Task: estimate the r2SCAN result for Ca2AlNbO6 (R-3).
Answer: magnetic moment per atom 0.0 Bohr magnetons per atom